Calculated properties

chalcopyrite magnesium silicon arsenide(103) / r2SCAN+rVV10 / surface energy γ: 0.97 J m-2